DFT results

A neutral Ni vacancy (site 3 of 3) in Ni3Al5 (P4/mmm) (32-atom cell, Al-rich) was studied in optB88-vdW (remark: doubtful: it includes the strain energy of another functional's geometry), where its formation energy equals -0.40 eV. Within GGA-PBE, a neutral Sr vacancy in Sr2LaRuO6 (R-3) (30-atom cell, from the pure elements) (remark: not the ground state; doubtful: it includes the strain energy of another functional's geometry) is found to have a formation energy of 6.64 eV. A neutral Kr interstitial in LaCeCl6 (P-6) (24-atom cell, from the pure elements) was studied in SCAN (remark: doubtful: it includes the strain energy of another functional's geometry), where its formation energy equals 1.56 eV. A neutral H interstitial in GeSi3 (P3m1) (48-atom cell, Si-rich) was studied in r²SCAN (remark: doubtful: it includes the strain energy of another functional's geometry), where its formation energy equals 1.80 eV. Within LAK, a neutral Cu vacancy in CuCrO2 (C2/m) (32-atom cell, from the pure elements) (remark: doubtful: it includes the strain energy of another functional's geometry) is found to have a formation energy of 1.39 eV. A neutral vacant H site (next to 2 Ga) in ordered Al0.5Ga0.5H3 (Imma) (32-atom cell, from the pure elements) was studied in GGA-PBE, where its formation energy equals 0.58 eV. A neutral vacant In site in InAlO3 (R3c) (40-atom cell, from the pure elements) was studied in MACE-MPA-0 (machine-learned potential), where its formation energy equals 6.70 eV. Within r²SCAN, a neutral native Al interstitial in ZnAl6SiN8 (Pm) (32-atom cell, from the pure elements) (remark: doubtful) is found to have a formation energy of 7.76 eV. Within r²SCAN, a neutral Sn vacancy (site 2 of 4) in SnGe (P3m1) (32-atom cell, Sn-rich) (remark: doubtful: it includes the strain energy of another functional's geometry) is found to have a formation energy of 3.01 eV. Neutral Te on the Se site in Zn3SSeTe (P3m1) (24-atom cell, from the pure elements) was studied in GGA-PBEsol, where its formation energy equals 0.67 eV. A neutral Ga interstitial in Li2GaAlGe2 (R3m) (24-atom cell, from the pure elements) was studied in r²SCAN (remark: doubtful: it includes the strain energy of another functional's geometry), where its formation energy equals 1.79 eV. Within SevenNet-0 (machine-learned potential), a neutral vacant As site in NaCl-type lanthanum arsenide (32-atom cell, La-rich) is found to have a formation energy of -0.33 eV. A neutral vacant Fe site in CrFeO3 (R32) (40-atom cell, from the pure elements) was studied in GGA-PBE (remark: doubtful: it includes the strain energy of another functional's geometry), where its formation energy equals 2.51 eV. Within LDA, a neutral vacant O site (next to 2 Zr) in ordered Hf0.5Zr0.5O2 (P-4m2) (24-atom cell, from the pure elements) (remark: doubtful: it includes the strain energy of another functional's geometry) is found to have a formation energy of 6.72 eV. Within GGA-PBEsol, a neutral vacant Al site in InGaAlAs3 (P3m1) (24-atom cell, from the pure elements) is found to have a formation energy of 3.44 eV. Within GGA-PBEsol, a neutral Zr interstitial in HfZr3O8 (Amm2) (24-atom cell, from the pure elements) (remark: doubtful) is found to have a formation energy of 2.85 eV. A neutral N interstitial in Zr2CN (Pmmm) (under +3% of biaxial strain in the (100) plane ({110} on the underlying cubic axes), 32-atom cell, from the pure elements) was studied in GGA-PBEsol, where its formation energy equals 1.81 eV. Within GGA-PBE, a neutral vacant O site (site 3 of 3) in ordered Zr0.25Ti0.75O2 (C222) (36-atom cell, from the pure elements) is found to have a formation energy of 4.53 eV. A neutral native Cl interstitial in Zn2NCl (P3m1) (under +2% of biaxial strain in the (0001) plane (on the ordered crystal's own axes), 36-atom cell, from the pure elements) was studied in PBE+D3(BJ), where its formation energy equals 0.53 eV. Neutral Pb on the Si site in PbSiC2 (P-4m2) (32-atom cell, from the pure elements) was studied in PBE+D3, where its formation energy equals 3.21 eV. A neutral vacant Co site (site 1 of 2) in LiCo2O4 (P2/m) (28-atom cell, from the pure elements) was studied in GGA-PBE, where its formation energy equals 3.62 eV. A neutral vacant Cr site in spinel cadmium chromium sulfide (Fd-3m) (28-atom cell, from the pure elements) was studied in r²SCAN, where its formation energy equals 5.59 eV. Within GGA-PBEsol, a neutral Ga-on-Si antisite in Li2Ga2SiGe (P-4m2) (24-atom cell, from the pure elements) is found to have a formation energy of -0.26 eV. Within PBE+D3(BJ), a neutral vacant Ta site in TaWSe4 (P-6m2) (24-atom cell, from the pure elements) is found to have a formation energy of 3.97 eV.